Calculated properties

HSE predicts that a Si atom (bonded to 4 O at 1.59 to 1.67 Å; 2.2 Å from the defect's centre; 1.0 Å into the amorphous SiO2 from the interface) at interstitial H (charge +1; 0.1 Å into the amorphous SiO2 from the interface) in a stack of amorphous SiO$_{2}$ capped with amorphous HfO$_{2}$ (remark: one small model of the interface) has an IAO-derived net atomic charge q(Si) in the ground state of 1.78 e.

HSE gives a Si atom (bonded to 3 O at 1.56 Å; 2.1 Å from the defect's centre; 3.9 Å into the amorphous SiO2 from the interface at the Ga face (0001) of GaN) at an O vacancy (charge +2; 2.5 Å into the amorphous SiO2 from the interface at the Ga face (0001) of GaN) in a stack of GaN/SiO$_{2}$ heterostructure formed on the polar surfaces of GaN (remark: one small model of the interface; a bond of the stack has broken; this charge may be bound only by the small cell) an IAO-derived net atomic charge q(Si) in the ground state of 1.91 e.

HSE predicts that a Si atom (bonded to 3 O at 1.53 to 1.55 Å; 2.0 Å from the defect's centre; 3.5 Å into the amorphous SiO2 from the interface) at an O vacancy (charge +2; 3.1 Å into the amorphous SiO2 from the interface) in a stack of amorphous SiO$_{2}$ capped with amorphous Hf$_{0.5}$Zr$_{0.5}$O$_{2}$ (remark: one small model of the interface; includes a wider rearrangement of the stack) has an IAO-derived net atomic charge q(Si) in the ground state of 1.94 e.

HSE gives a Si atom (bonded to 3 O at 1.62 to 1.65 Å and 1 Si at 2.49 Å; 1.3 Å from the defect's centre; 3.8 Å into the amorphous SiO2 from the interface) at an O vacancy (charge 0; 3.9 Å into the amorphous SiO2 from the interface) in a stack of SiO$_{2}$ on (11$\bar{2}$0)-oriented SiC (4H polytype) (remark: one small model of the interface) an IAO-derived net atomic charge q(Si) in the ground state of 1.42 e.

HSE gives a Si atom (bonded to 3 Si at 2.33 to 2.35 Å and 1 Ge at 2.38 Å; 3.0 Å from the defect's centre; 0.7 Å into the Si0.5Ge0.5 from the interface) at interstitial H (charge +1; at the interface) in a stack of pseudomorphic Si0.5Ge0.5 on Si(001) (remark: one small model of the interface) an IAO-derived net atomic charge q(Si) in the ground state of 0.01 e.

HSE gives a Si atom (bonded to 4 Si at 2.33 to 2.34 Å; 2.6 Å from the defect's centre; 8.9 Å into the Si from the other interface) at interstitial H (charge -1; 9.0 Å into the Si from the interface) in a stack of SiO2 on Si(001) under 1.5% biaxial compression (remark: one small model of the interface) an IAO-derived net atomic charge q(Si) in the ground state of -0.02 e.

HSE gives a Si atom (bonded to 1 O at 1.67 Å and 3 N at 1.69 to 1.71 Å; 1.6 Å from the defect's centre; 1.4 Å into the amorphous Si2N2O from the interface) at an N vacancy (charge +1; 0.7 Å into the amorphous Si2N2O from the interface) in a stack of Si$_{2}$N$_{2}$O film on the Si(001) substrate (remark: one small model of the interface; atoms move off their sites) an IAO-derived net atomic charge q(Si) in the ground state of 1.57 e.

HSE gives a Si atom (bonded to 3 O at 1.60 to 1.65 Å and 1 Si at 2.39 Å; 1.3 Å from the defect's centre; 6.2 Å into the amorphous HfSiO4 from the interface) at an O vacancy (charge 0; 5.7 Å into the amorphous HfSiO4 from the interface) in a stack of HfSiO$_{4}$ film on the Si(001) substrate (remark: one small model of the interface) an IAO-derived net atomic charge q(Si) in the ground state of 1.31 e.